First-principles data

Crystal & Method & a [Å] & Density [g/cm^3] & Mean distance to the closest neighbouring atom [Å] & Shortest Zn–X distance (X in the first shell) [Å] & Maximum distance from Zn to its first-shell neighbors [Å] & expt. \\
\hline
sphalerite (ZnS) & DFT-PBEsol & 5.354 & 4.216 & 2.319 & 2.319 & 2.319 & a = 5.41 Å (cubic, 300 K), density = 4.09 g/cm³ (β, 300 K) \\